DFT results

Task: estimate the r²SCAN ΔSCF result for the B–Cl complex (B_Si–Cl_C) in 4H-carborundum (4H polytype, charge 0, on the C site with 4 Si at 1.88 to 1.90 Å and the Si site with 4 C at 1.88 to 1.89 Å, atom: B with 3 C at 1.64 to 1.65 Å, part of the defect) (remark: such values missed their lab check, which had only other elements).
Answer: core-level B 1s binding-energy shift (relative to B on Si's site at charge -1) 0.47 eV, initial-state part of the B 1s shift (relative to B on Si's site at charge -1) 0.95 eV and final-state (screening) part of the B 1s shift (relative to B on Si's site at charge -1) -0.48 eV

Task: estimate the PBEsol ΔSCF on r²SCAN geometries result for the B–S complex (B_Ga–S_N) in wurtzite gallium(III) nitride (charge +1, atom: B with 3 N at 1.59 to 1.60 Å and 1 S at 2.08 Å, part of the defect) (remark: such values missed their lab check, which had only other elements).
Answer: core-level B 1s binding-energy shift (relative to B on Ga's site at charge 0) 0.45 eV